## Mg2OsH4 (space group Cmcm)
r²SCAN results
unsigned quadrupole coupling constant (QCC) of Os: 216 MHz
maximum osmium nuclear quadrupole resonance (NQR) frequency: 114 MHz

## OsCuF7 (space group #74)
r²SCAN+U results
unsigned quadrupole coupling constant (QCC) of Os: 469 MHz
maximum osmium nuclear quadrupole resonance (NQR) frequency: 236 MHz